First-principles data

Fe3Cr2V(PO4)6 [P1]
functional: r²SCAN+U shifted to the HSE06 gap
theoretical onset above band gap: 0.03 eV
onset of direct absorption at 10 per μm: 4.44 eV
direct absorption at 589 nm: 0.00 per μm
efficiency of an ideal solar cell 0.5 μm thick by direct absorption: 8.6 %

ordered Ge0.25Si0.75O2 [P3221, No. 154]
functional: GW (G₀W₀@r²SCAN)
theoretical least direct gap: 8.89 eV
quasiparticle weight at valence top: 0.81
quasiparticle weight at conduction bottom: 0.87
theoretical band gap with spin-orbit coupling: 8.85 eV
theoretical least direct gap with spin-orbit coupling: 8.89 eV

ScTi2Al2 [P4/mbm, No. 127]
functional: r2SCAN
theoretical band gap: 0.0 eV

Ta4In [C2/m, No. 12]
functional: r2SCAN
states at the Fermi level per eV per atom of its element (Ta 5d): 0.94
states at the Fermi level per eV per atom of its element (In 5s): 0.030
states at the Fermi level per eV per atom of its element (In 5p): 0.21

Ca2La3Mg3 [Immm]
functional: r2SCAN
site moments (Ca): 0.12 μB

MgNiGe3 [Cmmm, No. 65]
functional: r2SCAN
mean Bader basin volume (Mg): 6.8 Å³
mean Bader basin volume (Ni): 15.9 Å³
mean Bader basin volume (Ge): 21.2 Å³

Ba3Al2Si2 [Immm]
functional: r2SCAN
colour CIELAB (L*): 69
colour CIELAB (a*): 1
colour CIELAB (b*): -4
colour CIELAB (C*): 4

Al10Si2O19 [Pm, No. 6]
functional: r²SCAN with spin–orbit coupling
r2SCAN gap with the coupling: 4.68 eV

Li4Y3VO8 [C2]
functional: r²SCAN+U
field gradient Vzz (V): 7.51 ×10²¹ V/m²
field gradient's asymmetry (V): 0.60
quadrupole coupling size (V): 9.45 MHz
highest NQR line (V): 1.95 MHz

Y7RhS5 [Cmcm, No. 63]
functional: r2SCAN
states at the Fermi level per eV per atom of its element (Y 4d): 0.62
states at the Fermi level per eV per atom of its element (Rh 4d): 0.35
states at the Fermi level per eV per atom of its element (S 3p): 0.066

PdAl2Cl8 [P21/c, No. 14]
functional: r²SCAN+rVV10
elastic constant (C11): 13.8 GPa
elastic constant (C12): 12.3 GPa
elastic constant (C13): 8.3 GPa
elastic constant (C22): 20.4 GPa
elastic constant (C23): 6.9 GPa
elastic constant (C33): 13.5 GPa

Mn9Au31 [P4/m, No. 83]
functional: r2SCAN
shear modulus: 34.3 GPa
Young's modulus: 95.2 GPa
Poisson ratio: 0.39
density: 16.1 g/cm³
hydrostatic bulk modulus: 141 GPa
universal anisotropy index: 0.75

VO2 [Pnma, No. 62]
functional: r²SCAN+U
nearest neighbours (V–O): 1.77 Å

Sr2Cu2Sn [Immm, No. 71]
functional: r2SCAN
interband ε2 (0.5 eV): 23
interband ε2 (0.75 eV): 22
interband ε2 (1 eV): 21
interband ε2 (1.25 eV): 29
interband ε2 (1.5 eV): 31
interband ε2 (2 eV): 18

Y3Mg4Pt4 [Immm, No. 71]
functional: r2SCAN
states at the Fermi level: 0.46 per eV per atom

ZrTaNb4 [C2/m, No. 12]
functional: r2SCAN
interband ε2 (0.5 eV): 105
interband ε2 (0.75 eV): 55
interband ε2 (1 eV): 34
interband ε2 (1.25 eV): 21
interband ε2 (1.5 eV): 18
interband ε2 (2 eV): 14